Computed values

According to HSE06 ΔSCF on r2SCAN+rVV10 geometries, a surface In atom (bonded to 4 O, and to 2 F of the adsorbate; 1.3 Å below the adsorbate-free surface's top heavy atom) beside reacted MoF6 (turned into F6MoO (with O from the slab, on In and Zn)) on amorphous InGaZnO4 with a surface OH density of 6.9 nm⁻² (coverage 0.86 per nm²) (remark: its lab check passed, but had no case like this; one small patch, and a learned potential made the glass; the surface is metastable, as it has a lower form; its calibration, in a metal, may not carry over; other products may be lower) has a core-level In 3d5/2 binding energy (from the vacuum level of the adsorbate-free surface, calibrated to one measured line) of 450.00 eV.